Computed values

Calculations on a neutral H interstitial in delafossite CuScO2 (R-3m) (28-atom cell) with DFT-PBE yield a total spin moment ms of the cell of 1 Bohr magnetons and a highest spin magnetic moment among all atomic sites of 0.186 Bohr magnetons.
Calculations on a sheet of Sb2SSeTe (R3m) (3 layers) with PBE+D3(BJ) (remark: doubtful) yield an electron affinity of 4.5 eV.
With PBE+D3(BJ), we obtain for a neutral Se self-interstitial in monoclinic ordered Zr₀.₅Ti₀.₅Se₂ (P2/m, No. 10) (24-atom cell, from the pure elements) an E_form of 2.2 eV.
Calculations on a neutral S vacancy (site 3 of 3) in monoclinic As₂S₃ (C2/m, No. 12) (30-atom cell) with HSE06@PBE yield a calculated largest eigenvalue gap in the neighborhood of the Fermi level of 1.217 eV and a calculated energy of the lowest unoccupied state relative to the highest occupied state of 1.217 eV. When undoped As2S3 (amorphous) is measured, the optical gap is 2.5 eV (10 K).
Calculations on a neutral Pt vacancy in monoclinic PtFe (C2/m, No. 12) (32-atom cell, Fe-rich) with DFT-r2SCAN (remark: doubtful: it includes the strain energy of another functional's geometry) yield an E_form of 1.6 eV.
Calculations on trigonal KAlMo₂O₈(101̄0) surface (P3̄m1, No. 164) (4.9 Å film) with DFT-r2SCAN yield an ionization potential of 6.5 eV.
With PBEsol+D3, we obtain for trigonal Ga₂AlPSb₂ (P3m1, No. 156) a density of electronic states g(E) within roughly 0.4 eV on either side of the Fermi level of 0.058 states/eV per atom.
With DFT-PBE, we obtain for trigonal CsTlSnF₆ (P3m1, No. 156) a Debye temperature from elastic wave velocities of 128.0 K.
Calculations on orthorhombic Hf₃Nb₅C₂N₆ (Amm2, No. 38) with DFT-PBE (remark: doubtful: the cell and its end members may not have kept one structure) yield a mixing energy relative to Hf₃Nb₅N₈ and Hf₃Nb₅C₈ in the Amm2 structure of -21.44 meV per atom.
Calculations on S-site P (site 1 of 5) in trigonal Sn₃S₅Se (P3m1, No. 156) (1 in 20) with DFT (LDA) (remark: doubtful: the moment doesn't fit the electron count, so bands are partly filled on this k-mesh) yield a total spin moment ms of the cell of 0.822 Bohr magnetons and a highest spin magnetic moment among all atomic sites of 0.141 Bohr magnetons.
With DFT-r2SCAN, we obtain for triclinic SnPbSi₃Ge₅ (P1, No. 1) a mean Pb–neighbor distance (4 nearest neighbors) of 2.698 Å.
Calculations on a 2D sheet of trigonal BiSbI₆ (P312, No. 149) (1 layer) with PBE+D3(BJ) yield a calculated energy gap of 2.3 eV.
With WC, we obtain for wurtzite ZnSe(101̄0) surface (13.8 Å film) an ionization potential of 5.7 eV. In the lab, ZnSe (phase not stated) shows an ionisation energy of 6.82 eV (photothreshold).
Calculations on Al-site Cd (site 1 of 6) in orthorhombic Ta₂NbWAl₁₂ (Pmmm, No. 47) (1 in 24) with DFT-PBE yield a density of electronic states g(E) within roughly 0.4 eV on either side of the Fermi level of 0.196 states/eV per atom.
Calculations on a 2D sheet of monoclinic TaMoS₄ (C2/m, No. 12) (2 layers) with rev-vdW-DF2 yield a calculated energy gap of 0.0 eV.
With DFT-PBEsol, we obtain for chalcopyrite MgSiN₂(110) surface (8.1 Å film) a surface formation energy of 2.2 J/m^2.